PET-OMAD-S (machine-learned potential) predicts that RbGeP (R3m) has a heat of formation of -0.28 eV/atom.
HSE06 gives MgScAg4 (F-43m) a heat of formation of -0.11 eV/atom.
LDA predicts that K2CsOBr (P4/mmm) has a heat of formation of -1.67 eV/atom.
HSE06 predicts that LaMgZn2 (Amm2) has a heat of formation of -0.22 eV/atom.
SCAN gives Ba2CdB2O6 (C2/m) (remark: doubtful: it includes the strain energy of another functional's geometry) a heat of formation of -2.75 eV/atom.
r2SCAN+D3(BJ)-ATM predicts that Sc2Ti4O11 (C2/m) has a heat of formation of -3.41 eV/atom.
r²SCAN gives RbLiTe (P-6m2) a heat of formation of -1.21 eV/atom.
r²SCAN predicts that Y2TiNbSi2 (P-4m2) has a heat of formation of -0.74 eV/atom.
SevenNet-0 (machine-learned potential) gives Sr4TiSnO8 (C2/m) a heat of formation of -2.76 eV/atom.
r²SCAN gives MgAu5As (P4/mmm) a heat of formation of -0.14 eV/atom.
PET-OMat-S (machine-learned potential) gives LaBi4AgS8 (R3m) a heat of formation of -0.62 eV/atom.
PET-OMat-S+D3(BJ) (machine-learned potential) gives Ag2HgGeS3Se (Cm) a heat of formation of -0.24 eV/atom.
PBEsol predicts that ordered K0.5Rb0.5AgO2 (Amm2) has a heat of formation of -0.72 eV/atom.
r²SCAN gives Zr2HfNbSe8 (C2/m) (remark: doubtful: it includes the strain energy of another functional's geometry) a heat of formation of -1.39 eV/atom.
PET-MAD-S 1.6 (machine-learned potential) predicts that ordered Mg0.5Zn0.5Se0.5S0.5 (I41md) has a heat of formation of -1.08 eV/atom.
BEEF-vdW gives TiMoSSe3 (P3m1) a heat of formation of -0.86 eV/atom.